Calculated properties

HSE06 predicts that interstitial H in the near-interface region of the HfO$_{2}$/GaN(0001) system (GaN side of interface 1 ((0001) Ga face, adjoining HfO$_{2}$), distance 2.5 Å, bonded neighbors 1 N for charge +1 and 3 Ga for charge -1) (remark: one site in one model; this method missed its lab check) has an isotropic hyperfine coupling constant A$_{iso}$ of the 1H nucleus with the most spin density, charge state 0 of 1181.6 MHz.

r2SCAN+rVV10 gives the band of the bend of OH bonded to three Al (the lower in wavenumber of 2 such; 3 modes per cell) at the reacting site before the step O-H* + SiMe3(NMe2) → O-SiMe3* + HNMe2 on hydroxyl-covered α-Al$_{2}$O$_{3}$(1$\bar{1}$02) with terminal OH at 4.1/nm² and bridge-bonded OH at 4.1/nm² (supercell cross-section 1.2 nm²) (remark: such values missed their lab check in r2SCAN+rVV10) a harmonic wavenumber of the lowest mode in the band of 1106 cm⁻¹ and a ν̃_harm of the band's highest-wavenumber component of 1110 cm⁻¹.

PBEsol ΔSCF on r2SCAN+rVV10 geometries gives an O atom (bonded to 3 Pd of the surface) of reacted O3 (split into O2 (on Pd) and O (on Pd)) on clean Pd(111) (surface coverage 0.95 nm⁻²) (remark: other products may be lower) an O 1s BE (vs. E$_{F}$, one-point calibration to experiment) of 529.80 eV.

transition-state theory on PBEsol with r2SCAN+rVV10's prefactor gives a single W atom adsorbed on the Mo(110) surface at a biaxial tensile strain of 1.5% (remark: not checked against measurements) a Γ$_{hop}$ per path in the easiest direction at 25 °C of 0.75 s⁻¹, a Γ$_{hop}$ per path in the easiest direction at 100 °C of 220 s⁻¹, a Γ$_{hop}$ per path in the easiest direction at 250 °C of 150000 s⁻¹ and a Γ$_{hop}$ per path in the easiest direction at 400 °C of 5.3e+06 s⁻¹.

LC-ωPBE-D3(BJ)/SMD//B3LYP-D4 predicts that Si–Si bond cleavage in the silicon cluster model Si(OH)$_{3}$-Si(OH)$_{3}$ by OH⁻ in aqueous solution (3 additional explicit water molecules, 1 M etchant, associative mechanism) (remark: this method missed its lab check; the change with temperature is unreliable; B3LYP-D4 and ωB97M-V disagree, so the saddle may be misplaced) has a log10(k$_{Eyring}$/s⁻¹) per bond at 80 °C with 1 mol/L etchant of 3.1.

r2SCAN+rVV10 gives zinc-blende-type Zn$_{0.67}$Mg$_{0.33}$O alloyed with In, with cation-site fractions of 12.5% In and 6.25% compensating vacancies (relaxed lattice parameters and positions (zero stress), one Zn$_{23}$Mg$_{16}$In$_{6}$O$_{48}$ SQS, no configurational averaging) an effective number of nearest neighbors of O of 3.7 and an average first-shell bond length of O of 1.979 Å.

optB88-vdW on rev-vdW-DF2 geometries predicts that an ordered monolayer of the sulfonic acid C6H6O3S (R-SO3H → RSO3* + H*, R = phenyl, H* on a surface anion) on unpassivated (110) face of rutile-structured TiO$_{2}$ (surface density 3.49 molecules per nm², 2 in each cell) (remark: this kind of calculation missed its lab check; sensitive to the slab's thickness; such changes were mostly too negative) has a work function shift relative to the uncoated surface, from the vacuum potential step in the absence of band bending of -1.33 eV.

RPBE predicts that a single Ta adatom at an A step (with a square microfacet) of Pt(111) (remark: the same calculation in r2SCAN+rVV10 missed its lab check on barriers; the adatom is metastable, as it's lower once it enters or rearranges the surface) has an activation energy for adatom hopping on the upper terrace of 0.085 eV, an E$_{a}$ for hopping along the step foot of 0.949 eV, a barrier for adatom descent by rolling over the step edge, from the upper-edge site of 1.326 eV, an additional step-edge barrier for hopping down, taken as descent saddle energy minus terrace saddle energy of 1.093 eV, an activation energy for step descent via the exchange mechanism, starting at the upper edge of 0.012 eV and an additional step-edge barrier for exchange descent, taken as descent saddle energy minus terrace saddle energy of -0.221 eV.

binary-encounter-Bethe (BEB) theory on G0W0 levels//ωB97X-D3(BJ) gives gaseous HOI (name: hypoiodous acid) (remark: not checked against measurements) a total EI cross section (70 eV) of 7.12 Å², a total EI cross section (100 eV) of 6.80 Å², a total EI cross section (200 eV) of 5.27 Å², a total EI cross section (500 eV) of 3.04 Å² and a total EI cross section (1000 eV) of 1.83 Å².

HSE06 gives a complex of a Se-for-As substitution and a N-for-As substitution in cubic GaAs (charge 0, spin 1/2, about Cs symmetry, nucleus: N with 4 Ga at 2.04 to 2.07 Å, part of the defect, 2.04 Å from the atom with the most spin) (remark: this charge is never the stable one; the cell is far too small for this state) a net p-electron spin within the atom's projector augmented-wave sphere of 0.001 electrons.

harmonic transition-state theory on rev-vdW-DF2 gives CH$_{2}$N* dissociation into HCN* + H* on ScSi(010) (Sc/Si termination, c < a < b setting) (remark: this method missed its lab check on barriers) a log10 of the forward rate constant in s⁻¹ at 200 °C of 5.9, a log10 of the forward rate constant in s⁻¹ at 300 °C of 7.1, a log10 of the forward rate constant in s⁻¹ at 400 °C of 7.9 and a lg(k$_{rev}$/s⁻¹) at 300 °C, site-normalised, unit coverages of 7.8.

r2SCAN+rVV10 predicts that a surface Si atom (bonded to 3 N, and to N of the adsorbate; 0.2 Å below the adsorbate-free surface's top heavy atom; one of 3 alike) beside intact adsorbed Zr(NMe2)4 on bare β-Si$_{3}$N$_{4}$ (0001) surface (surface coverage 0.67 nm⁻²) (remark: the surface is metastable, as it has a lower form; partly dissociated, with a bond stretched by over 18%) has a distance from Si to its nearest bonded N neighbour of 1.69 Å, a longest Si-N bond distance of 1.79 Å and a substrate–adsorbate bond distance d(Si–N) of 1.79 Å.

r2SCAN+rVV10 gives isolated Cr adatom on an unsupported InSe monolayer (remark: not checked against measurements) a neutral-state formation energy with body-centred cubic chromium as the reference phase of 2.34 eV.

r2SCAN+rVV10 predicts that (001)-oriented polar orthorhombic HfO$_{2}$ (space group Pca2_1) between short-circuited (110)-oriented tungsten electrodes (8 cation planes thick, bcc W strained to fit the film, abrupt single-domain model, polarization counted from cubic fluorite, with 1/2 O added and 1/2 H added for each outermost cation at its top interface, polarized toward the top interface) (remark: not checked against measurements; includes any change in the interface's reconstruction) has a hydroxylation energy of the stoichiometric interface relative to O$_{2}$ and H$_{2}$ at 0 K, uncorrected of -4.62 eV per OH added.

ωB97M-V/SMD//B3LYP-D4 with no outer waters predicts that [Mn(SO$_{4}$)(H$_{2}$O)$_{5}$]⁺ in aqueous solution (octahedral, quintet, ligand bound by 1 sulfuryl O; ligand, in any protonation state: sulfate) has a WBI(Mn–O), ligand sulfuryl group of 0.63, a smallest Mn–O(water) Wiberg bond index (WBI) of 0.18 and a max. WBI(Mn–OH2) of 0.31.

r²SCAN predicts that interstitial hydrogen in amorphous indium silicon oxide (In:Si = 5:1) (realization no. 6 of the 155-atom cell, electron chemical potential at the CBM, atomic reference ½H$_{2}$) (remark: a learned potential made the glass; not checked against measurements) has a formation energy E^f[X^q] of the lowest-energy site, q = +1 of -1.59 eV and a formation energy E$_{f}$ at the most favorable site for charge -1, with the -1 state restricted to the hydride of 0.88 eV.

harmonic transition-state theory on rev-vdW-DF2 predicts that Ti(CH$_{3}$)Cl$_{3}$* → Ti(CH$_{3}$)Cl$_{2}$* + Cl* on Si/Ti-terminated Ti$_{5}$Si$_{3}$(0001) (remark: this method missed its lab check on barriers; the program warned about an electronic state; it probably has a faster way to split) has a log10 of the forward rate constant in s⁻¹ at 200 °C of 11.5, a log10 of the forward rate constant in s⁻¹ at 300 °C of 11.7, a log10 of the forward rate constant in s⁻¹ at 400 °C of 11.9, a lg(k$_{rev}$/s⁻¹) at 300 °C, site-normalised, unit coverages of -5.3 and a log₁₀ of the surface reaction probability per collision from the gas phase at 300 °C of 0.0.

GGA-PBEsol predicts that the band of the Si-O stretch of OH bonded to Si (mixed with the bend of OH bonded to Si; the lower in wavenumber of 2 such; one mode per cell) at the reacting site after the step O-H* + Si(nPr)Cl3 → O-Si(nPr)Cl2* + HCl on OH-terminated amorphous SiO$_{2}$ (4.1 OH nm⁻²) (supercell cross-section 1.5 nm²) (remark: not checked against measurements; one small patch, and a learned potential made the glass; the product may have lower forms) has an integrated IR absorption intensity per cell, polarised along the surface normal of 47 km/mol.

harmonic transition-state theory on rev-vdW-DF2 gives the reaction TaHCp2* → TaH(Cp)* + (Cp)* on N-terminated ε-TaN(10-11) (remark: this method missed its lab check on barriers) a lg(k$_{rev}$/s⁻¹) at 300 °C, site-normalised, unit coverages of 2.4.

r2SCAN+rVV10 on rev-vdW-DF2 geometries gives an ordered monolayer of the carboxylic acid C7H6O2 (R-COOH → RCOO* + ½ H2, R = phenyl) on clean Re(0001) (surface density 4.36 molecules per nm², 2 in each cell) (remark: not checked against measurements; a ring has leant over, and binds through its carbons) an energy of reaction per attached molecule starting from the unfunctionalised substrate and the gas (negative if downhill) of -2.07 eV.

DD-r2SCAN predicts that a complex of a F-for-C substitution and antisite C on the Si sublattice in 4H-SiC (Si at the h site, C at the k site, total moment 0 μB for q = +3 and 1 μB for q = +2, metastable geometry for q = +3) (remark: such values missed their lab check) has an E(q = +3, R$_{eq}$ of q = +2) − E(q = +3, R$_{eq}$ of q = +3) of 0.39 eV, a S (q = +3, from the q = +2 geometry) of 4.6, a ħω_eff, charge state q = +3, along the +3/+2 configuration coordinate of 80 meV, an E(q = +2, R$_{eq}$ of q = +3) − E(q = +2, R$_{eq}$ of q = +2) of 0.37 eV, a S (q = +2, from the q = +3 geometry) of 4.4 and a ħω_eff, charge state q = +2, along the +3/+2 configuration coordinate of 77 meV.

DD-PBE0 on HSE06 geometries gives a complex of a Ti-for-Hf substitution and a Si-for-Hf substitution in m-HfO$_{2}$ (charge +1, spin 1/2, about C1 symmetry, nucleus: O with 3 Hf at 2.07 to 2.18 Å and 1 O at 2.16 Å, 2.16 Å from the atom with the most spin) (remark: a lower, rearranged state exists) a ¹⁷O hyperfine coupling (A$_{xx}$ + A$_{yy}$ + A$_{zz}$)/3 of -71.9 MHz, an anisotropic ¹⁷O hyperfine coupling constant b (A∥ = a + 2b) of -76.9 MHz, an e²qQ/h for ¹⁷O of -6.72 MHz and a net spin within the atom's Voronoi cell of 0.471 electrons.

r²SCAN predicts that a Si vacancy near the interface of Si4O5N2 on Si(001) (5.1 Å into the Si from interface 1, at a site bonded to 4 Si, Fermi level at the VBM of Si, against Si) (remark: one site in one model; a nearby site is lower; a lower state of another sort isn't counted; not checked against measurements) has a formation energy of the 0 charge state of 2.46 eV.

ωB97M-V//ωB97X-D3(BJ) predicts that MoO$_{2}$Br$_{2}$ + CH$_{3}$CH$_{2}$OH → MoO$_{2}$(CH$_{3}$CH$_{2}$O)Br + HBr (gas-phase protonolysis) (remark: this method missed its lab check on activation energies) has an activation enthalpy ΔH‡ at 298 K for the singlet pathway from isolated reactants of 26.2 kJ/mol.

harmonic transition-state theory on r2SCAN+rVV10//rev-vdW-DF2 predicts that cyclo[CH(CH$_{3}$)CH$_{2}$CH$_{2}$CH$_{2}$CH$_{2}$]_ads → cyclo[C(CH$_{3}$)CH$_{2}$CH$_{2}$CH$_{2}$CH$_{2}$]_ads + H_ads at the iridium (100) surface (remark: the same calculation in rev-vdW-DF2 missed its lab check on barriers) has a log10 of the forward rate constant in s⁻¹ at 200 °C of 8.0, a log10 of the forward rate constant in s⁻¹ at 300 °C of 8.8, a log10 of the forward rate constant in s⁻¹ at 400 °C of 9.4, a lg(k$_{rev}$/s⁻¹) at 300 °C, site-normalised, unit coverages of 4.6 and a log₁₀ of the surface reaction probability per collision from the gas phase at 300 °C of 0.0.

r2SCAN ΔSCF predicts that a metal with a share of the trapped electrons at an O vacancy (charge 0) in amorphous In-Ga-Zn oxide (In:Ga:Zn = 10:1:1) (remark: not checked against measurements; a learned potential made the glass; some sites may ionize in a larger cell; some sites aren't minima in HSE06; some sites include a lasting rearrangement of the glass) has a ΔE$_{B}$(Ga 2p) relative to the Ga average in the defect-free film (mean of 7 sites where the atom is Ga) of -0.39 eV, a lowest Ga 2p binding energy shift among 7 Ga sites with respect to the Ga average in the defect-free film of -0.77 eV, a shift in Ga 2p core-electron binding energy (ΔCEBE) from the Ga average of the film without defects, maximum of 7 gallium sites of 0.14 eV and a Ga 2p XPS BE shift variability between sites where the probed atom is Ga (1 SD, n = 7) of 0.36 eV.

transition-state theory on r2SCAN+rVV10 gives the reaction W-O + H2S → W-SH + H-O of one molecule with one W-O bond in glassy WO$_{3}$ (attack on the W of an WO5 unit at one 1.94 Å bond chosen for a low saddle point, leaving O shared by 2 W with a bridging angle of 105°) (remark: not checked against measurements; a learned potential made the glass; other bonds change too; its cells are open ones, with large voids; may be several orders of magnitude too high; the search is unsure in glasses with a metal; the attacked bond doesn't fully break; counted from a lower form of the glass; no tunnelling or back reaction) a log10 per-bond rate (s⁻¹, equilibrated with 1 bar of gas, 25 °C) of 2.3.

HSE06//r2SCAN+rVV10 gives the removal of one surface atom as SrBr2(g) on tetragonal SrTiO$_{3}$(001) with a SrO top layer, originally bare, after O-to-Br substitution of 5.0 O per nm² at 2 Br per replaced O (1.21 nm^2 surface supercell) (remark: not checked against measurements; a rebuilt layer, which a real surface needn't reach; an upper bound) a removal energy at the easiest site found, with any ligands taken from the surface of 2.57 eV.

r2SCAN-D4/SMD//B3LYP-D4 predicts that Al-Sb bond breaking by acid hydrolysis (H₃O⁺, aqueous) in the AlCl₂(H₂O)-SbH₂ cluster model of AlSb (explicit solvation by 3 extra waters, 1 molar etchant, hydrolytic mechanism) (remark: this method missed its lab check; includes the metal's uptake of water; the metal may hold too few waters) has a Gibbs free energy of the reactant complex relative to the separated reactants at 25 °C of 16.3 kJ/mol, a relative free energy of the transition state with respect to the separated reactants, Al-Sb scission and H transfer at 25 °C of 35.2 kJ/mol and a Gibbs free energy change from the separated reactants to the product complex at 25 °C of -86.9 kJ/mol.

HSE06 predicts that a complex of an O-for-N substitution and a Ge-for-Al substitution in wurtzite AlN (charge -1, spin 1/2, about C1 symmetry, nucleus: O with 3 Al at 1.77 to 1.84 Å, part of the defect, 2.59 Å from the atom with the most spin) (remark: this charge is never the stable one) has a ¹⁷O hyperfine coupling (A$_{xx}$ + A$_{yy}$ + A$_{zz}$)/3 of 3.69 MHz, an anisotropic ¹⁷O hyperfine coupling constant b (A∥ = a + 2b) of -3.66 MHz, an e²qQ/h for ¹⁷O of 4.03 MHz, a η of 0.28, a net spin within the atom's Voronoi cell of 0.024 electrons and a net p-electron spin within the atom's projector augmented-wave sphere of 0.012 electrons.

transition-state theory with Eckart tunneling on r2SCAN-D4//ωB97X-D3(BJ) gives the vapor-phase oxidative addition (OA) step Ru(CH$_{2}$CHCH$_{2}$)$_{2}$ + CH$_{3}$CH$_{2}$I → Ru(CH$_{2}$CHCH$_{2}$)$_{2}$(C$_{2}$H$_{5}$)I (remark: the same calculation in ωB97M-V missed its lab check on rates; part of the path wasn't followed, so the barrier may be higher; overstated, as the saddle lies below the reactants; may be far slower at low pressure; backside and radical paths weren't searched) a log10 of the high-pressure-limit rate constant (cm³ molecule⁻¹ s⁻¹) at 100 °C of -9.9, a log10 of the high-pressure-limit rate constant (cm³ molecule⁻¹ s⁻¹) at 200 °C of -10.9, a log10 of the high-pressure-limit rate constant (cm³ molecule⁻¹ s⁻¹) at 300 °C of -11.8 and a log10 of the high-pressure-limit rate constant (cm³ molecule⁻¹ s⁻¹) at 400 °C of -12.3.

HISS predicts that a Ge dangling bond (backed by two Ge and one Si) with added NH2 near the interface of SiO2 on relaxed Si0.25Ge0.75(001) (in the Si$_{0.25}$Ge$_{0.75}$, 0.5 Å away from interface 2) (remark: one site in one model; the site was built around H, so may be tight; a lower structure may be missing; not checked against measurements) has an E$_{b}$ (positive if bound) relative to an isolated NH$_{2}$ radical at fixed charge 0 of 3.00 eV, a binding energy of NH$_{2}$ (positive for bound) referenced to the free NH$_{2}$ radical, E$_{F}$ at the valence-band maximum of Si$_{0.25}$Ge$_{0.75}$ of 3.00 eV, a ΔE$_{b}$ (positive if bound) vs. free •NH$_{2}$, E$_{F}$ = (E$_{VBM}$ + E$_{CBM}$)/2 of Si$_{0.25}$Ge$_{0.75}$ of 2.74 eV and an E$_{bind}$ (> 0 for bound) with respect to free NH$_{2}$•, E$_{F}$ at CBM(Si$_{0.25}$Ge$_{0.75}$) of 2.19 eV.